First-principles data

r2SCAN gives an O atom (bonded to 1 In and 2 Zn; to 2 In and 2 Zn without the defect; 2.81 Å from the defect) at interstitial H (charge -1; as a hydroxyl; nearest metals Zn at 2.4 Å, Zn at 2.5 Å, In at 2.5 Å, In at 2.9 Å and In at 3.3 Å) in amorphous In-Ga-Zn oxide (In:Ga:Zn = 5:1:3) (remark: not checked against measurements; a learned potential made the glass; it may ionize in a larger cell; metals trap two of the electrons, and in HSE06 such forms are almost never as stable as charge +1; includes a lasting rearrangement of the glass; without the cell's charged background, about 0.2 eV higher per unit of positive charge; with the core hole its sign may differ) an initial-state contribution to the O 1s binding energy shift from the average over O atoms in the defect-free film of -0.38 eV and a defect-induced initial-state shift in the O 1s binding energy of the same atom of -0.40 eV. r2SCAN gives interstitial H in amorphous In-Ga-Zn oxide (In:Ga:Zn = 1:2:1) (charge -1, with H bonded to Zn at 1.82 Å, In at 1.90 Å, and 2.48 Å from the nearest O) (remark: a learned potential made the glass; this method's wavenumbers just missed their lab check) a top harmonic frequency among the H vibrations of 1280 cm-1 and a Bader charge of H of -0.45 e. ωB97M-V/SMD//B3LYP-D4 predicts that the fourth transition state in the aqueous cleavage of the Si-N bond of Si(OSiH3)2(NH2)-NHSiH3 (a cluster model of silicon oxynitride) by HF with H3O⁺ (3 further explicit waters, etchant at 1 mol/L, its parts already together, associative path; at this point: Si-N breaks) has a Si-N WBO (bond to leaving group) of 0.04, an IAO net charge q(Si) of the central atom of 1.92 e and an intrinsic atomic orbital (IAO) charge of the departing nitrogen of -1.02 e. PBE0-D3(BJ)/SMD//B3LYP-D4 predicts that Si–N bond cleavage by aqueous HF2⁻ in the silicon nitride cluster model Si(NH2)2F-NHSiH3 (associative pathway, second alternative to the lowest one located, 3 additional explicit waters, etchant concentration 1 mol/L) (remark: this method missed its lab check; ωB97M-V's Si-N barriers are far below those from measured etch rates) has a free energy of activation ΔG_act (25 °C, max. rise from reactants or any prior minimum) of 57.4 kJ/mol.